DFT results

| Crystal | Space group | Case | Theory | Remark | Electron band mass [m₀] |
|---|---|---|---|---|---|
| CdIn2Se3S | P1 | - | rSCAN | - | 0.16 |
| ordered Mg0.25Zn0.625Cd0.125O | Pm | - | r²SCAN | - | 0.23 |
| Sc6AlInN8 | Pmm2 | - | r²SCAN | - | 0.30 |
| GeSb2SeTe3 | R3m | - | LDA | doubtful: the gap is so narrow that the bands may be inverted | 0.12 |
| HfSnGeSiO8 | P-1 | - | GGA-PBEsol | - | 0.32 |
| gallium monosulfide | P6_3mc | - | RPBE+D3 | - | 0.56 |
| 1T-stannic sulfide | - | sheet, 2-layer slab | LDA | - | 0.37 |
| Na3SbSeS3 | R3m | - | GGA-PBE | doubtful | 0.79 |
| Al8P4SbAs3 | R3m | - | GGA-PBEsol | - | 0.27 |
| Na8TiSiO8 | P1 | - | LAK | - | 0.53 |
| ordered Sc0.6Ga0.4N | I4/mmm | - | mBJ | - | 0.40 |
| KScBr4 | Cmmm | - | GGA-PBE | doubtful | 1.80 |
| ScBiSb2Te6 | Pm | - | LDA | - | 0.39 |
| ordered In0.5Ga0.5Te | P6_3mc | sheet, thickness 1 layer | r2SCAN+D3(BJ)-ATM | doubtful | 0.30 |
| NaBiO2 | I4_1/amd | - | r²SCAN | - | 0.28 |
| ordered Sn0.5Si0.5HfO4 | P2 | - | GGA-PBE | - | 1.65 |